DFT results

formula, symmetry, case, method, remark, a_iso(⁹¹Zr) [MHz]
monoclinic ZrO2, P2_1/c, "nitrogen dopant on an oxygen site next to a tantalum dopant on a zirconium site (NO–TaZr), charge +1, spin 1/2, on the O site with 3 Zr at a mean 2.09 Å, about C1 symmetry, nucleus: Zr with 6 O at 2.03 to 2.26 Å and 1 N at 2.25 Å, 2.25 Å from the atom with the most spin", DD-PBE0 on HSE06 geometries, hardly checked against measurements for such a metal; this charge is never the stable one; the isotropic part is numerically unsure by about 3 MHz; the isotropic part lacks core polarization, 8.01